Computed values

At the r2SCAN+rVV10 with HSE06 band edges level, P-3m1 Ag2F(10-10) on I41/amd HfSiO4(110), fit 2 (remark: this method failed a lab check: a barrier's change between two metals on one substrate) shows an n-type SBH of 3.96 eV and a p-type SBH of 3.33 eV.

At the r2SCAN+rVV10 level, R-3m Sb(0001) on P-1 CaGe2O5(10-1) (remark: this method failed a lab check: work of separation) shows an ideal work of separation of 0.435 J/m^2.

According to r2SCAN+rVV10, Fd-3m PrPt2(111) with a P21/m TaSe3(001) overlayer has an ideal work of separation of 1.93 J/m^2, a closest atomic contact across the interface of 2.40 Å and a work function difference (TaSe3 minus PrPt2) of 1.58 eV.

According to HSE06+SOC, In0.75Ga0.25As0.9375Sb0.0625/GaAs1−xSbx (x = 0.1875), (001) orientation, at the in-plane lattice constant of InP has a CBO (GaAs0.8125Sb0.1875 − In0.75Ga0.25As0.9375Sb0.0625) of 0.350 eV, a VBO (In0.75Ga0.25As0.9375Sb0.0625 − GaAs0.8125Sb0.1875) of -0.101 eV, a calculated bandgap of In0.75Ga0.25As0.9375Sb0.0625 of 0.342 eV and a calculated bandgap of GaAs0.8125Sb0.1875 of 0.590 eV.

According to r2SCAN+rVV10, Pmc21 AlInN2(100) [wurtzite (11-20)] with a Pm-3m TmMg(110) overlayer has a closest atomic contact across the interface of 2.11 Å and a potential step due to the interface dipole of 0.391 eV.

According to r2SCAN+rVV10 with HSE06 band edges, Pm-3m TmTl(100) deposited on Pnma SrHfO3(010) (remark: this method failed a lab check: a barrier's change between two metals on one substrate; 4f levels left out) has an n-type SBH of 0.729 eV and a p-type SBH of 5.01 eV.

At the r2SCAN meta-GGA level, Pd6Au5As in Immm, #71 shows an atomic volume of 16 Å^3/atom.

According to r2SCAN+rVV10, Co(0001) deposited on SnO2(101) (remark: this method failed a lab check: a work of adhesion's change between two substrates) has an ideal work of separation of 2.38 J/m^2, a work of adhesion (capped at twice the metal surface energy) of 2.38 J/m^2 and a Young's contact angle of 93.9 degrees.